DFT results

Crystal, Space group, Functional, Static relative permittivity
Ba5SrB2P2O6, P-6m2, r2SCAN+D3(BJ), 13.7